{"formula": "Ir atom dissolved interstitially in amorphous Hf₂Si₂O₅N₂", "case": "total charge +1, E_F halfway between the band edges, sample mean over cells with the metal at each cell's lowest-energy site", "xc": "DD-PBE0 on r2SCAN geometries", "remark": "not checked against measurements; a learned potential made the glass", "solution energy relative to an isolated Ir atom [eV]": -3.82}
{"formula": "MgAl₂O₄ glass", "case": "one triplet O2 molecule, lowest-energy interstitial site of one cell, centre 2.22 Å from the nearest pristine host atom, shortest nonbonded contact O···O 2.44 Å", "xc": "rev-vdW-DF2 on r2SCAN+rVV10 geometries", "remark": "not checked against measurements; a learned potential made the glass; the search can miss sites where the gas takes an electron or reacts", "incorporation energy relative to the isolated gas species (negative if bound) [eV]": 1.44}
{"formula": "Ti2CN", "sg": "I41/amd", "case": "interstitial B, most stable site, B next to 1 N and 2 C and 1 Ti, B taken from α-rhombohedral B", "xc": "r²SCAN", "remark": "not checked against measurements", "solution energy E_sol excluding zero-point energy [eV]": 3.75}
{"formula": "V₂AlC (vanadium aluminum carbide)", "sg": "P6₃/mmc, No. 194", "case": "Ga in an interstitial position", "xc": "r²SCAN", "remark": "not checked against measurements", "solution energy of Ga relative to bulk Ga [eV]": 3.13}